Computed values

Task: estimate the DD-PBE0 on HSE06 geometries result for a substitutional N impurity at the O site in ferroelectric orthorhombic hafnia (charge +2, spin 1/2, on the O site with 3 Hf at a mean 2.10 Å, about C1 symmetry, nucleus: Hf with 6 O at 1.99 to 2.28 Å and 1 N at 2.10 Å, 2.1 Å from the atom with the most spin) (remark: the electron may be partly the host's own; the isotropic part lacks core polarization).
Answer: isotropic hyperfine coupling constant of ¹⁷⁷Hf -15.1 MHz and b(¹⁷⁷Hf) in A∥ = a + 2b 2.11 MHz